Q: What does GGA-PBE give for Mn₂Co (I4/mmm)?
A: The magnetic moment per atom is 0.00 μB per atom.

Task: estimate the PBEsol+DMFT at 600 K, paramagnetic result for Cs2MnS2 (Ibam).
Answer: largest instantaneous local magnetic moment along one axis from DMFT 4.74 μB, maximum single-axis long-lived local moment of the paramagnetic phase from DMFT 4.7 μB and paramagnetic DFT+DMFT gap 2.7 eV

Q: What does HSE give for gunningite (ZnSO₄·H₂O)?
A: The theoretical smallest valence-to-conduction band separation at the same k-point is 6.63 eV.

Experimentally, CuAlS2 (I-42d) has a band gap of 3.5 eV (chalcopyrite).
Q: What does an optimally tuned hybrid with spin-orbit coupling give for chalcopyrite copper aluminum sulfide?
A: The theoretical Eg is 3.56 eV.